crystal, system, theory, remark, "ΔΔE_TS (covered − clean, each vs. gas phase) [eV]"
dissociation of adsorbed (CH3)2NNH2 into adsorbed N(CH3)2 and NH2 on Ru(0001) with 1.9 cyclopentadienyl (Cp) per nm² already adsorbed, 1.59 nm² of surface per periodic cell, RPBE//rev-vdW-DF2, the clean surface's cell may differ in width, 0.80